Simulation summary

CdVF₄ (P2₁/c) was studied in r2SCAN+U, where its formation energy equals -2.72 eV/atom.

cubic perovskite RbNiF₃ was studied in PBE, where its formation energy equals -2.17 eV/atom.

CuHf₂N₃ (Cmcm) was studied in HSE06, where its formation energy equals -1.17 eV/atom.

Within r2SCAN, Mg₂Cu (Fddd) is found to have a formation energy of -0.10 eV/atom. In experiments on Mg2Cu (Fddd), the formation enthalpy is -28.8 kJ/mol (298 K).

ilmenite-type CoVO₃ (R-3) was studied in r2SCAN+rVV10, where its formation energy equals -2.10 eV/atom.

CsPd₂F₅ (Imma) was studied in r2SCAN+rVV10, where its formation energy equals -1.90 eV/atom.

C₃Sb (P-3m1) was studied in r2SCAN+rVV10, where its formation energy equals 0.04 eV/atom.

CrCoB (Fmmm) was studied in PBE, where its formation energy equals -0.28 eV/atom.

Within r2SCAN+U+rVV10, V₂O₃ (C2/c) is found to have a formation energy of -2.52 eV/atom. When V2O3 (R-3c) is measured, the formation enthalpy is -290 kcal/mol (298 K).

Within PBE, TiV2Si (P42/mmc) is found to have a formation energy of -0.41 eV/atom.

Th₂Ir₂C (P-3m1) was studied in r2SCAN, where its formation energy equals -0.23 eV/atom.

Within r2SCAN, TmPd₃H (P6₃/mmc) is found to have a formation energy of -0.80 eV/atom.

Mg₂Hf₅S₈ (P2/m) was studied in r2SCAN, where its formation energy equals -1.63 eV/atom.

Within r2SCAN+D4, NbSe₂ (P-3m1) is found to have a formation energy of -1.01 eV/atom.

MgBeSi₂N₄ (Pc) was studied in r2SCAN, where its formation energy equals -1.34 eV/atom.

BaMgO₂ (P3₁21) was studied in r2SCAN, where its formation energy equals -2.81 eV/atom.

Within r2SCAN, KSrPt2P2 (P-6m2) is found to have a formation energy of -0.93 eV/atom.

Within PBE, Na₃Mo₂Cl₉ (R32) is found to have a formation energy of -1.31 eV/atom.

CuCo₂F₉ (C2) was studied in r2SCAN+U, where its formation energy equals -1.96 eV/atom.

CsK₂Au₃Bi₂ (P6₃/mmc) was studied in r2SCAN+rVV10, where its formation energy equals -0.38 eV/atom.

Within r2SCAN, Zr₂RhPd (P4/mmm) is found to have a formation energy of -0.69 eV/atom.

LuMnO₃ (Pnma) was studied in r2SCAN+U, where its formation energy equals -3.00 eV/atom.

Within r2SCAN, NpCoGa₅ (P4/mmm) is found to have a formation energy of -0.40 eV/atom.

LiBaPb2MgF9 (I4mm) was studied in HSE06, where its formation energy equals -3.08 eV/atom.

CePt₄Al₄ (P4/nmm) was studied in r2SCAN, where its formation energy equals -1.13 eV/atom.

Rh₂VSi (I4/mmm) was studied in r2SCAN, where its formation energy equals -0.68 eV/atom.

Within r2SCAN, CuNiO₂ (C2) is found to have a formation energy of -0.93 eV/atom.

Ba₂ZrSnO₆ (Fm-3m) (spin polarisation off) was studied in r2SCAN, where its formation energy equals -3.06 eV/atom.

Within HSE06, perovskite NdCrO₃ is found to have a formation energy of -3.01 eV/atom.

Within PBE, NaB2F7 (C2/c) (no spin) is found to have a formation energy of -2.90 eV/atom.

Within r2SCAN, Ti3Ta2N6 (C2/m) is found to have a formation energy of -1.63 eV/atom.

Within r2SCAN+rVV10, CoMn2O5(OH) (P21) is found to have a formation energy of -1.74 eV/atom.